First-principles data

Heusler AlRu2Ta [Fm-3m] by PBEsol => atomic volume 14.4 Å³ per atom
MgZnS2 [I-42d] by LDA+U => atomic volume 20.3 Å³ per atom
AlWNbTi [P4mm] by PET-MAD-S 1.6 (machine-learned potential) => atomic volume 16.5 Å³ per atom
GaCd3In2Zn2Sr2 [C2] by HSE06 => atomic volume 25.1 Å³ per atom
magnesium selenide [R3m] by r2SCAN => atomic volume 26.3 Å³ per atom
ordered Pd3In1.5Ga0.5Hf [Cmmm] by SevenNet-l3i5 (machine-learned potential) => atomic volume 18.0 Å³ per atom
scandium monogermanide [Cmcm], -0.8% isotropic strain within the (001) plane by HSE06 => atomic volume 18.8 Å³ per atom
HfInPd2 [Cmmm] by r2SCAN+SOC => atomic volume 18.1 Å³ per atom